Computed values

Crystal  System  Method  Remark  E_LUMO − E_vac of the slab after reaction, with any gaseous byproduct removed [eV]
dried amorphous SiO2, with strained, exposed Si and 1.4 free OH per nm²  reaction O-H* + InMe3 → O-InMe2* + CH4 (first ligand exchange), 1.45 nm² cell  HSE06-D3(BJ)//r2SCAN+rVV10  one patch of a glass that a learned potential made  -1.96